DFT results

According to r2SCAN meta-GGA, WTiC2 (space group P31m) has an electronic DOS in a window of about ±0.4 eV centered on the Fermi energy of 0.408 states/eV per atom.

At the DFT (PBEsol) level, KFeCl3 (space group C2/m) shows an a-axis lattice constant of 11.96 angstrom, a unit-cell edge length b of 8.940 angstrom, a lattice constant c of 4.959 angstrom, a ρ of 2.525 g cm⁻³, a nearest-neighbor distance averaged over all atoms of 2.438 angstrom and a lattice angle β of the conventional cell of 92.40 deg.

According to HSE06 hybrid DFT, a P_O center (next to 1 Hf, 2 La and 1 Sr) in SrLa2HfO6 (space group R3) (1 in 18) has an average distance from the dopant site to its 4 nearest neighbors of 3.034 angstrom and a relative change in mean atomic volume of 7.429 %.

According to HSE06 hybrid DFT, Zr2Nb2CN (space group P4mm) has a C33 of 316.5 GPa, a C44 of 77.97 GPa and a νH of 0.291.

According to r2SCAN meta-GGA, a Cr_Pb center in litharge (PbO) (1 in 16) (remark: doubtful: differences from other cells or methods may come from unequal k-meshes, smearings or other settings) has a largest atomic spin magnetic moment of 3.047 μ_B.

At the MACE-MPA-0 (machine-learned potential) level, Nb6ZrV2Cr3 (space group Cmmm) shows a bulk modulus of 165 GPa.

At the HSE06 hybrid DFT level, a Zr_Sn center in rutile SnO2 (25% Zr) shows an a-axis lattice constant of 4.785 angstrom, a lattice constant c of 3.206 angstrom, an average distance from the dopant site to its 6 nearest neighbors of 2.090 angstrom and a relative change in mean atomic volume of 1.796 %.

According to MACE-MPA-0 (machine-learned potential), the (110) face of ZrPbO4 (space group I41/a) (5.5 Å film) has an E_surf of 1.01 J m⁻².

At the r2SCAN meta-GGA level, the (101) surface of Y5Ru4Ni (space group P4/mmm) (13.2 Å film) shows an E_surf of 1.92 J m⁻².

According to revTPSS, a Pb_Al center (site 1 of 2) in CaAl2O4 (space group P21/m) (1 in 8) has a net μ_spin per cell of 0.989 μ_B and a largest atomic spin magnetic moment of 0.215 μ_B.

According to HSE03, the (001) face of Ca2CdSb2 (space group Pnma) (8.7 Å film) has an ionization potential (IP) of 3.39 eV.

At the r2SCAN meta-GGA level, the (100) surface of U2Ni2Sn (space group P4/mbm) (10.0 Å film) (remark: doubtful: the cell isn't fully relaxed) shows an electronic DOS in a window of about ±0.2 eV centered on the Fermi energy of 1.132 states/eV per atom, a spin polarization ratio near the Fermi energy of 41.21 % and a largest atomic spin magnetic moment of 2.453 μ_B.

At the PET-MAD-S 1.6+D3(BJ) (machine-learned potential) level, InAl4P2Sb3 (space group Cm) shows a formation enthalpy of -0.34 eV per atom.

At the HSE12s level, a neutral Pd interstitial in Cs2PdAuO4 (space group Amm2) (32-atom cell) shows an electronic DOS in a window of about ±0.4 eV centered on the Fermi energy of 0.276 states/eV per atom.

At the BLYP level, a neutral C_i center in Zr4NiS8 (space group C2/m) (26-atom cell, from the pure elements) (remark: doubtful: it includes the strain energy of another functional's geometry) shows a defect formation enthalpy ΔHf of 4.97 eV.

According to HSE06 hybrid DFT, the (110) face of YSc2Al (space group P4mm) (11.7 Å film) (remark: doubtful: it includes the strain energy of another functional's geometry) has an E_surf of 1.09 J m⁻².